{"formula": "CuMn3", "sg": "Pm-3m", "xc": "DFT (r2SCAN)", "cell volume per atom [Å³/atom]": 14}
{"formula": "SnIr6ScB", "sg": "F-43m", "xc": "DFT (r2SCAN)", "computed band gap [eV]": 0.0}